DFT results

| Crystal | Space group | Case | Method | Remark | Result | experimental value |
|---|---|---|---|---|---|---|
| hexagonal GaP | - | - | DFT (PBEsol) | - | Debye characteristic temperature from elastic data 431.8 K | GaP (zincblende, F-43m): Debye temperature = 450 K |
| trigonal Sn2S3Se | P3m1 | - | DFT-LDA | doubtful: it includes the strain energy of another functional's geometry | ΔEf -0.51 eV per atom | - |
| monoclinic Ta4Nb2N3 | Cm | biaxial ε∥ = -1%, (001) plane | r2SCAN meta-GGA | doubtful | strain energy 3.779 meV per atom | - |
| tetragonal CdHg4S5 | I-4m2 | - | DFT (PBE) | - | ΔEf -0.22 eV per atom | - |
| rhombohedral InGaO3 | R-3 | strained +2.25% in shear between [1-100] and [11-20] | DFT (PBE) | doubtful | hole conductivity effective mass (directional harmonic mean) 1.607 m₀ | - |
| trigonal Te | P3121 | -3% [1-100] uniaxial strain | PET-OMat-S+D3(BJ) (machine-learned potential) | - | lowest optical-branch frequency at the BZ center (negative for an imaginary mode) 79.90 cm-1 | - |
| WVO4 | Cmmm | - | DFT (PBE) | - | ΔEf -2.12 eV per atom | - |
| tetragonal MgSnO2 | P4mm | - | PBE+D3(BJ) | - | volume 17.1 Å3/atom | - |